Calculated properties

## aqueous cleavage of the Hf-O bond of Hf(OH)3-OTi(OH)3 (a cluster model of doped or mixed HfO2) by HCl, 3 additional explicit water molecules, 1 M preassociated etchant, incoming ligand binds to the metal first
r2SCAN-D4/SMD//B3LYP-D4 results
remark: this method missed its lab check; the change with temperature is unreliable; the metal has fewer neighbors than in many solids, so may react far more easily than its film; the metal may hold too few waters; ωB97M-V's barriers on metals are below measured ones; forms with a further bridge, which can be much lower, were left out
log10 of the Eyring rate constant per bond (s⁻¹) at 80 °C and 1 M preassociated etchant: 1.7

## cleavage of the Si–Br bond in SiH(SiH3)2–Br (a cluster model of halogen-etched silicon) by HF in aqueous solution, microsolvated by 3 additional H2O, c(etchant) = 1 mol/L, direct path without an adduct
PBE0-D3(BJ)/SMD//B3LYP-D4 results
remark: this method missed its lab check; the change with temperature is unreliable; rough, as its top isn't a saddle
log10 k (Eyring, per bond, k in s⁻¹, 80 °C, 1 M etchant): 6.8